Computed values

CCSD(T)//PBE0-D3(BJ) gives the gas-phase reaction ZnMe(GeH3) → ZnMe + GeH3 a bond dissociation enthalpy (BDE) at 298 K of 293.6 kJ mol⁻¹. PBE0-D3(BJ) gives gaseous [ZnCl(OH)]2 a molecular dipole moment of 0.01 D, an energy of the highest occupied molecular orbital of -8.47 eV, a computed E_LUMO − E_HOMO of 6.77 eV, a zero-point energy (ZPE) of 80.0 kJ mol⁻¹, a standard molar entropy S°_m(298 K) of 410 J/(mol K) and a harmonic ν̃ of the most intense IR band of 522 1/cm. DFT-LDA predicts that perovskite SrTiO3 with 1 Al and 1 Nb both substituting for Ti per 8 formula units (stress-free Pm cell, most stable ordering found, pseudocubic frame with a ≤ b ≤ c, single-domain state at 0 K, strain held fixed) (remark: the same calculation in r2SCAN+rVV10 missed its lab check; functionals disagree over twofold along one direction; the cell is polar, so this may be a frozen ferroelectric's response; omits the quantum motion that keeps real SrTiO3 non-polar) has a directionally averaged static relative permittivity εr of 175, an εa(0) of 168, a static dielectric tensor component εbb of 170 and a static k value in the c direction of 187. BEEF-vdW on rescaled rev-vdW-DF2 geometries predicts that N in place of one Ta atom 3.3 Å below the N-terminated ε-TaN(10-11) surface (nitrogen relaxes away from the ideal site) (remark: the same calculation in rev-vdW-DF2 missed its lab check on pure metals) has a substitution energy E_sub with NH3 gas minus 3/2 H2 as the N reservoir and solid Ta as the Ta reservoir of 5.70 eV.